a shorted capacitor of polar (Pca21) Hf0.5Zr0.5O2 (001) between RuAl(110) electrodes, 8 cation planes thick, ordered alloy, CsCl-type RuAl strained to fit the film, abrupt single-domain model, polarization counted from cubic fluorite, with 1/2 N added for each outermost cation at its top interface, polarized toward the top interface; r²SCAN+rVV10 (remark: not checked against measurements); polarization along the film normal for the mid-film structure at zero electric field, with respect to cubic fluorite 52.3 μC/cm2; dielectric displacement at the film centre 51.7 μC/cm2; relative change in out-of-plane lattice spacing from bulk to film center at the same in-plane lattice 0.0 %; bulk value of the average out-of-plane cation–anion polar shift 0.29 Å
amorphous In-Zn oxide (In:Zn = 1:5), Zn atom (bonded to 5 O; 3.89 Å from the defect) at an O vacancy holding one H (charge +1; as H on metal; the missing O was bonded to 4 Zn; nearest metals Zn at 1.9 Å, Zn at 2.0 Å, Zn at 2.2 Å, Zn at 2.3 Å and Zn at 2.7 Å); LAK on r²SCAN geometries (remark: such values missed their lab check; a learned potential made the glass); ⁶⁷Zn NMR quadrupolar coupling parameter C_Q 10.2 MHz
OH⁻ attack on a GeH₂(SiH₃)-SiH₃ cluster representing SiGe with Ge–Si bond rupture in aqueous medium, no further explicit solvent waters, etchant at 1 M, direct pathway, no adduct; r²SCAN-D4/SMD//B3LYP-D4 (remark: this method missed its lab check; the change with temperature is unreliable; with so few waters the barrier may be far off; ωB97M-V's barriers for Ge and SiGe are far above those from measured etch rates); base-10 logarithm of the per-bond Eyring rate in s⁻¹ at 80 °C and an etchant concentration of 1 mol L⁻¹ 2.0
wurtzite BeO [P63mc], Zn on Be's site, neutral; r²SCAN + T-matrix (remark: not checked against measurements); f_res,min from the phonon scattering phase shifts, sharp or broad resonance 4.8 THz